* amorphous hydrogenated silicon carbide (a-SiC:H) containing 42 at.% hydrogen (Si<sub>40</sub>C<sub>44</sub>H<sub>60</sub> model), reaction Si-Si + H2S → Si-SH + H-Si of one molecule with one Si-Si bond, mean of representative bonds, n = 3: rev-vdW-DF2 on r2SCAN+rVV10 geometries (remark: barely checked against measurements; the glass is a bond-switching model; probably about 0.2 eV too low, to judge by coupled cluster on molecules; many such bonds gave no path) transition-state energy (relative to the free gas and the empty glass) 2.61 eV, activation barrier (from the molecule's lowest state beside the bond) 1.69 eV